DFT results

Compound & Case & Method & Remark & Stable charge state q at E_F = E_V (amorphous InGaZnO4) [e] & Equilibrium charge state at E_F = E_C in a-InGaZnO4 [e] \\
\hline
an O vacancy with added S near the interface of amorphous SiO2 on amorphous InGaZnO4 & 0.3 Å into the amorphous SiO2 from interface 1 & HISS & one site in one model; shallow levels aren't counted; the passivant doesn't stay bonded at the defect; includes a wider rearrangement of the stack; a more oxidized form may be more stable; a charge that is stable in HSE06 wasn't tried in r2SCAN; its depth differs with its charge & 6 & 0.00 \\